Calculated properties

SrSnO3/LaScO3 on SrSnO3(001) by a dielectric-dependent hybrid+SOC -> band offset VBM(SrSnO₃) − VBM(LaScO₃) -0.649 eV, computed bandgap of SrSnO₃ 4.281 eV, computed bandgap of LaScO₃ 6.173 eV
Ba₀.₅Pb₀.₅TiO₃/K₀.₅Ag₀.₅NbO₃ interface, pseudomorphic on K₀.₅Ag₀.₅NbO₃(001) by a dielectric-dependent hybrid+SOC -> band offset VBM(Ba₀.₅Pb₀.₅TiO₃) − VBM(K₀.₅Ag₀.₅NbO₃) 0.557 eV, computed bandgap of Ba₀.₅Pb₀.₅TiO₃ 2.551 eV, computed bandgap of K₀.₅Ag₀.₅NbO₃ 2.731 eV